Calculated properties

1. V6Sn2O in P-3m1: DFT-LDA density of states within about 0.2 eV of the Fermi level 0.695 states/eV per atom
2. Mn2FeNi in Pmm2, at 4 GPa: HSE density of states within about 0.2 eV of the Fermi level 0.526 states/eV per atom, mean Fermi velocity 4.054 10⁵ m/s
3. Cd2HgS2Se in P1: rVV10 bulk modulus 37 GPa
4. MgBe2ZnSe2S2 in P2: r²SCAN mean electron effective mass 0.39 m_e
5. Ga3Hg3I3SeTe2 in P31m: HSE06+D3 calculated smallest direct gap 1.537 eV
6. Mn3Nb2Sn in R-3m, with the lattice vectors of Nb2Mn3Ge: r²SCAN+rVV10 net magnetic moment 0.72 μB/atom
7. BrC3N in P21/m: r²SCAN+D3(BJ) (remark: doubtful: it relaxed to a cell whose proportions differ from the given one's by over 8%) lowest optical phonon at the zone centre (negative if imaginary) 39.37 cm⁻¹
8. hcp Zn, initially HCP: HISS density of states within about 0.2 eV of the Fermi level 0.151 states/eV per atom, mean Fermi velocity 16.88 10⁵ m/s
9. VIr2Zn in P4/mmm, +2% biaxial strain in the (001) plane: PET-OMat-S (machine-learned potential) volume 14.2 Å³/atom
10. LaRhP in I41md, -1.6% uniaxial strain along [110]: optB88-vdW calculated band gap 0.00 eV; vs experiment: unstrained LaRhP (I41md): band gap = 0 eV (a metal, no gap)
11. O6SrTeZn2 in R-3: r²SCAN (remark: without LO-TO splitting) highest zone-center phonon frequency 685 cm-1
12. Al4As3In3P4 in R3m, under an applied pressure of 1 GPa: PET-OMat-S (machine-learned potential) (remark: without LO-TO splitting) highest zone-center phonon frequency 441 cm-1
13. WPt2Cu in P4/mmm: PET-OMAD-S (machine-learned potential) volume 14.2 Å³/atom
14. La6MoO12 in R-3, under an applied pressure of 4 GPa: HSE calculated smallest direct gap 3.727 eV
15. CrMo2O6V in R3: r²SCAN (remark: doubtful: the cells may be in different spin or electronic states, so their differences needn't come from the stated change) lowest optical phonon at the zone centre (negative if imaginary) 160.1 cm⁻¹
16. ordered Mg0.75Cd0.25S0.25Se0.25Te0.5 in Cm, under an applied pressure of 1 GPa: GGA-PBEsol lowest optical phonon at the zone centre (negative if imaginary) 49.77 cm⁻¹, mean electronic relative permittivity 5.725, long-wavelength refractive index (mean over directions) 2.393